Within PBEsol, HfZrN$_{2}$ (space group P$\bar{6}$m2, No. 187) is found to have an E$_{form}$ of -1.87 eV/atom.

MnTi$_{2}$S$_{4}$ (space group C2/m, No. 12) was studied in vdW-DF-cx (remark: doubtful: it includes the strain energy of another functional's geometry), where its E$_{form}$ equals -1.40 eV/atom.

Within r2SCAN, NbMn4P2 (space group P42/mnm) is found to have an E$_{form}$ of -0.37 eV/atom.

Within LDA, Nb$_{4}$Ru$_{5}$Co (space group C2/m, No. 12) (remark: doubtful: it includes the strain energy of another functional's geometry) is found to have an E$_{form}$ of -0.18 eV/atom.

Within HSE06, InAg$_{3}$Ga$_{4}$S$_{8}$ (space group P4/m, No. 83) (remark: doubtful: it includes the strain energy of another functional's geometry) is found to have an E$_{form}$ of -0.54 eV/atom.

FeAl$_{3}$Si$_{2}$ (space group Pbcn, No. 60) was studied in r2SCAN+rVV10, where its E$_{form}$ equals -0.16 eV/atom.

Within HSE06, Mg$_{2}$AgAlSe$_{4}$ (space group I$\bar{4}$2m, No. 121) is found to have an E$_{form}$ of -1.10 eV/atom.

Within r2SCAN, BaCuGa3 (space group I4mm) is found to have an E$_{form}$ of -0.39 eV/atom.